DFT results

delafossite LuAgO2 (#166)
functional: r2SCAN, averaged at 300 K
mean hole effective mass mh*: 1.00 mₑ

rhombohedral InGeTe3 (#148)
functional: r2SCAN+rVV10, averaged at 300 K
mean hole effective mass mh*: 0.52 mₑ

Dion–Jacobson CsBa2Ta3O10
functional: r2SCAN, averaged at 300 K
mean hole effective mass mh*: 1.97 mₑ

orthorhombic caesium peroxide (#71)
functional: r2SCAN+rVV10, averaged at 300 K
mean hole effective mass mh*: 1.71 mₑ

rhombohedral Cs2TlAsO3 (#160)
functional: r2SCAN, averaged at 300 K
mean hole effective mass mh*: 0.51 mₑ

trigonal lutetium oxysulphide (#164)
functional: a calculation of effective masses (r2SCAN on HSE06's structure, without spin-orbit coupling)
mean hole effective mass mh*: 0.99 mₑ
DOS effective mass of electrons mde: 1.21 mₑ
electron effective mass in the lightest direction: 0.61 mₑ
maximum directional electron effective mass: 0.76 mₑ
vertical energy gap from the conduction band edge to the next band up: 2.64 eV
valence-band DOS effective mass: 2.96 mₑ

tetragonal barium triselenide (#113)
functional: r2SCAN+rVV10, averaged at 300 K
mean hole effective mass mh*: 2.02 mₑ

Tl2MnVBr6 (P21/c)
functional: r2SCAN+U+rVV10, averaged at 300 K
mean hole effective mass mh*: 6.22 mₑ

rhombohedral CaSnN2 (#166)
functional: r2SCAN, averaged at 300 K
mean hole effective mass mh*: 0.79 mₑ

trigonal Cd2SeCl2 (#164)
functional: r2SCAN+rVV10, averaged at 300 K
mean hole effective mass mh*: 1.29 mₑ

orthorhombic Ga3Ge4P3 (#44)
functional: r2SCAN, averaged at 300 K
mean hole effective mass mh*: 0.23 mₑ

CrVO4-type gallium(III) phosphate (#63)
functional: a calculation of effective masses (r2SCAN on HSE06's structure, without spin-orbit coupling)
mean hole effective mass mh*: 1.68 mₑ
DOS effective mass of electrons mde: 0.40 mₑ
electron effective mass in the lightest direction: 0.40 mₑ
maximum directional electron effective mass: 0.40 mₑ
vertical energy gap from the conduction band edge to the next band up: 4.03 eV
valence-band DOS effective mass: 1.81 mₑ